Simulation summary

formula  space group  theory  magnetic moment per atom [μB per atom]
Tl2PbTcBr8 (thallium lead technetium bromide)  #10  r²SCAN+rVV10  0.00
Ce3NiSi3 (cerium nickel silicide)  #44  r²SCAN  0.51
KCoUSe3 (potassium cobalt uranium selenide)  #63  r²SCAN+rVV10  0.00
MoP4O12  #2  r²SCAN+U  0.00